DFT results

Q: What does r2SCAN give for In2La4NaN3 (space group #166)?
A: The formation energy is -1.01 eV/atom.

Task: estimate the r2SCAN+rVV10 result for GeSi8C9 (space group P63cm).
Answer: formation energy -0.25 eV/atom

Task: estimate the r2SCAN result for alpha-MnSrO3 (space group #194).
Answer: formation energy -2.64 eV/atom

Q: What does HSE06 give for Mn3Co5Pb3BaF24 (space group #1)?
A: The formation energy is -2.67 eV/atom.

Q: What does r2SCAN give for Al16P8I13Br11 (space group #1)?
A: The formation energy is -0.85 eV/atom.

Task: estimate the r2SCAN result for Au5Cu2Ni (space group #123).
Answer: formation energy 0.00 eV/atom

Task: estimate the r2SCAN result for CaSc22TcSe24S24 (space group P1).
Answer: formation energy -1.62 eV/atom

Task: estimate the r2SCAN result for CsNa2AlO3 (space group C2/m).
Answer: formation energy -2.16 eV/atom

Q: What does r2SCANh give for Sr7Ag7CuHgAs8O32 (space group #1)?
A: The formation energy is -1.70 eV/atom.

Task: estimate the r2SCAN result for Bi2NiSm5 (space group #55).
Answer: formation energy -0.72 eV/atom

Q: What does r2SCAN+D4 give for HAsO3 (space group #15)?
A: The formation energy is -1.19 eV/atom.

Q: What does r2SCAN+U give for FeSb2O4 (space group #135)?
A: The formation energy is -1.51 eV/atom.

Task: estimate the r2SCAN+rVV10 result for ScTlS2 (space group #166).
Answer: formation energy -1.60 eV/atom

Task: estimate the HSE06 result for Al2GaScN4 (space group #36).
Answer: formation energy -1.29 eV/atom

Task: estimate the r2SCAN+rVV10 result for Ga2LiNaGe2Se8 (space group #81).
Answer: formation energy -0.70 eV/atom

Q: What does r2SCAN+rVV10 give for VCuCs2S4 (space group #70)?
A: The formation energy is -1.25 eV/atom.

Q: What does r2SCAN give for Ca3Li4Si2N6 (space group #12)?
A: The formation energy is -1.15 eV/atom.

Task: estimate the HSEsol result for TaZnLaSrO6 (space group #4).
Answer: formation energy -3.02 eV/atom

Q: What does r2SCAN give for TaPt5Be (space group P4/mmm)?
A: The formation energy is -0.73 eV/atom.

Q: What does r2SCAN give for Y3S4 (space group #139)?
A: The formation energy is -2.35 eV/atom.

Q: What does r2SCAN+rVV10 give for NbKTe2 (space group #157)?
A: The formation energy is -0.77 eV/atom.

Task: estimate the r2SCAN result for KZrO2 (space group R-3m).
Answer: formation energy -2.62 eV/atom

Q: What does r2SCAN+rVV10 give for BiGeTe3 (space group #148)?
A: The formation energy is -0.19 eV/atom.

Task: estimate the r2SCAN result for AgTeO3 (space group #14).
Answer: formation energy -0.80 eV/atom

Q: What does HSE06 give for Y7Cu16BeO32 (space group P1)?
A: The formation energy is -1.60 eV/atom.

Q: What does r2SCAN give for Ru3Zr4Ca2O2 (space group #139)?
A: The formation energy is -1.42 eV/atom.

Q: What does HSEsol give for In18TlSb5S36 (space group #6)?
A: The formation energy is -0.53 eV/atom.

Q: What does B3LYP give for BeCd7SnSi7As12P4 (space group P1)?
A: The formation energy is -0.20 eV/atom.

Q: What does LDA give for Al7Pd16Ta6 (space group #225)?
A: The formation energy is -0.56 eV/atom.

Q: What does r2SCAN give for Al20Ga3Nb5Sc2 (space group #65)?
A: The formation energy is -0.42 eV/atom.

Q: What does r2SCAN+rVV10 give for GaInN2 (space group #33)?
A: The formation energy is -0.42 eV/atom.

Q: What does r2SCAN give for Rh6La7 (space group #176)?
A: The formation energy is -0.77 eV/atom.